crystal, symmetry, system, functional, remark, ω_max(Γ) [cm⁻¹]
V2TaSiC4, "P3m1, no. 156", pressurized to 4.5 GPa, HSE, without LO-TO splitting, 766
Mo3S5Te, "P3m1, no. 156", -, rVV10, without LO-TO splitting, 374